Simulation summary

Formula & Symmetry & Case & Functional & Remark & Result \\
\hline
B7As3Bi4 & R3m & - & r2SCAN & - & density of states within about 0.4 eV of the Fermi level 0.032 states/eV per atom \\
Al$_2$B$_5$N$_4$As$_3$ & Imm2 & fixed Al$_2$B$_5$N$_4$P$_3$ cell & GFN1-xTB (tight binding) & - & density of states within about 0.4 eV of the Fermi level 0.296 states/eV per atom \\
Ti$_6$ZnSn & P4/mmm & -3% axial strain along [001] at fixed cross-section & PBEsol & - & density of states within about 0.4 eV of the Fermi level 1.245 states/eV per atom; energy relative to the unstrained cell 9.313 meV/atom; uniaxial stress, positive in tension -4.843 GPa \\
PtSSe & P3m1 & at 3 gigapascals & optB88-vdW & - & density of states within about 0.4 eV of the Fermi level 0.243 states/eV per atom \\
TaW$_3$S$_4$Se$_4$ & Imm2 & - & HSE06+D3(BJ) & - & density of states within about 0.4 eV of the Fermi level 0.200 states/eV per atom \\
Mg$_8$Pd$_2$Ag$_4$SnSi & C2/m & at 9 gigapascals & PBEsol & - & density of states within about 0.4 eV of the Fermi level 0.271 states/eV per atom \\
PbSnO$_3$ & Fd-3m & at 6 gigapascals & HISS & - & density of states within about 0.4 eV of the Fermi level 0.279 states/eV per atom \\
ZrTi$_2$Pd$_5$ & I4/mmm & - & PBEsol & - & density of states within about 0.4 eV of the Fermi level 0.719 states/eV per atom; highest zone-centre vibration of the computed cell 238.9 cm⁻¹; energy relative to the Imm2 order 12.76 meV/atom \\
V$_4$ZrS$_{10}$ & P-3m1 & under biaxial strain of -2% in the (0001) plane & LDA & - & density of states within about 0.4 eV of the Fermi level 0.653 states/eV per atom; spin polarisation near the Fermi level 0.49 %; largest spin moment on one atom 0.048 μB \\
Y$_7$Ni$_2$TeSe & Imm2 & uniaxial strain ε = +1% along [001] & LDA & doubtful: the average over energy may be far from the value at the Fermi level itself, and can even change the other way & density of states within about 0.4 eV of the Fermi level 0.938 states/eV per atom \\
TaTiVZrS$_8$ & P2/m & - & r2SCAN+D3(BJ) & - & density of states within about 0.4 eV of the Fermi level 0.249 states/eV per atom; spin polarisation near the Fermi level 60.32 %; largest spin moment on one atom 1.673 μB \\
NpNi$_2$ & R-3m & - & PBEsol & - & density of states within about 0.4 eV of the Fermi level 1.956 states/eV per atom; largest spin moment on one atom 2.961 μB \\
Co$_2$PtNi$_2$Al$_5$ & I4mm & - & mBEEF & - & density of states within about 0.4 eV of the Fermi level 0.305 states/eV per atom; spin polarisation near the Fermi level 5.75 %; largest spin moment on one atom 1.113 μB \\
Cu$_6$Pd$_2$Sn$_3$Sb & Pmm2 & - & LDA & - & density of states within about 0.4 eV of the Fermi level 0.400 states/eV per atom \\
HfMn$_2$Zn$_3$ & P4/mmm & - & r2SCAN & - & density of states within about 0.4 eV of the Fermi level 0.498 states/eV per atom; largest spin moment on one atom 3.977 μB \\
ZrTi$_7$N$_4$ & Amm2 & +2.4% axial strain along [100] at fixed cross-section & r2SCAN & - & density of states within about 0.4 eV of the Fermi level 0.498 states/eV per atom; energy relative to the unstrained cell 9.365 meV/atom; uniaxial stress, positive in tension 9.705 GPa \\
CaRuCoO$_6$ & P-31m & - & BEEF-vdW & - & density of states within about 0.4 eV of the Fermi level 0.580 states/eV per atom; spin polarisation near the Fermi level -34.23 %; largest spin moment on one atom 1.054 μB \\
Ba$_2$Mg$_4$Au$_2$ZnCd & P4mm & - & PBEsol & doubtful & density of states within about 0.4 eV of the Fermi level 0.585 states/eV per atom \\
VMo3S7Se & P3m1 & - & LDA & - & density of states within about 0.4 eV of the Fermi level 0.194 states/eV per atom; spin polarisation near the Fermi level -8.99 %; largest spin moment on one atom 0.570 μB \\
Ta$_4$IrCu$_3$Al$_4$ & Amm2 & at 10 gigapascals & PBEsol & - & density of states within about 0.4 eV of the Fermi level 0.556 states/eV per atom \\
SrCd$_6$ZnAg$_3$ & Amm2 & at 2 gigapascals & HSEsol+SOC & - & density of states within about 0.4 eV of the Fermi level 0.349 states/eV per atom \\
Fe13Ga3 & Amm2 & - & r2SCAN & - & density of states within about 0.4 eV of the Fermi level 0.518 states/eV per atom; spin polarisation near the Fermi level -38.38 %; largest spin moment on one atom 2.728 μB \\
Zr$_2$WTi$_2$C$_5$ & R-3m & R-3m atomic arrangement with 25% mixed pairs & PBEsol & - & density of states within about 0.4 eV of the Fermi level 0.258 states/eV per atom; shear modulus (Hill average) 193.9 GPa; Young's modulus (Hill average) 470.8 GPa; elastic constant C11 525.4 GPa; elastic constant C12 134.1 GPa; elastic constant C13 161.0 GPa \\
Zr$_2$V$_2$SSe$_7$ & P3m1 & - & r2SCAN+D3(BJ) & - & density of states within about 0.4 eV of the Fermi level 0.296 states/eV per atom; spin polarisation near the Fermi level 37.01 %; largest spin moment on one atom 1.313 μB \\
Ag2AsF8 & C2/m & - & rev-vdW-DF2 & - & density of states within about 0.4 eV of the Fermi level 0.246 states/eV per atom \\
TaBi$_2$ & Pnma & - & TPSS & - & density of states within about 0.4 eV of the Fermi level 0.725 states/eV per atom \\
MoAl$_5$ & R-3c & - & PBEsol & - & density of states within about 0.4 eV of the Fermi level 0.269 states/eV per atom; energy relative to the P321 structure 2.08 meV/atom \\
TiAlO3 & Pnma & +1.5% biaxial strain in the (001) plane & r2SCAN & - & density of states within about 0.4 eV of the Fermi level 0.229 states/eV per atom; spin polarisation near the Fermi level 99.92 %; largest spin moment on one atom 0.926 μB; energy relative to the unstrained cell 6.026 meV/atom; mean in-plane stress, positive in tension 7.336 GPa \\
CsUTiTe$_5$ & Pmma & - & PBEsol+SOC & - & density of states within about 0.4 eV of the Fermi level 0.857 states/eV per atom; largest spin moment on one atom 1.374 μB; largest orbital moment on one atom, in size 1.979 μB \\
In5Ga3As8 & C2/m & on the lattice of In5Ga3Sb8 & HISS & - & density of states within about 0.4 eV of the Fermi level 0.307 states/eV per atom \\
Fe$_4$ZnGa & C2/m & ↑↑↓ spin order & N12 & - & density of states within about 0.4 eV of the Fermi level 1.008 states/eV per atom; spin polarisation near the Fermi level 4.94 %; largest spin moment on one atom 2.069 μB; energy relative to the parallel start 147.0 meV per Fe atom \\
MnGe$_2$ & P4/mmm & spin-unpolarized & r2SCAN & - & density of states within about 0.4 eV of the Fermi level 0.723 states/eV per atom; energy relative to the ferromagnetic start 317.4 meV per Mn atom \\